Simulation summary

formula, symmetry, system, method, result
rhombohedral InGaAs2, #166, +0.8% biaxial strain in the (0001) plane, PET-OMat-S (machine-learned potential), strain energy 0.481 meV/atom; average in-plane stress (tensile positive) 0.516 GPa
trigonal Ga5AlN4P2, #156, -3% biaxial strain in the (0001) plane, DFT (PBEsol), density of states within about 0.4 eV of the Fermi energy 0.098 states/eV per atom
cubic CsGeBr3, -, -, DFT (r2SCAN), lowest Γ-point phonon frequency excluding acoustic modes (imaginary reported as negative) -105.4 1/cm
In3AlSb3As, Pm, +1.2% uniaxial strain along [010], DFT (PBE), "strain energy 0.823 meV/atom; σ (uniaxial, tension positive) 0.663 GPa"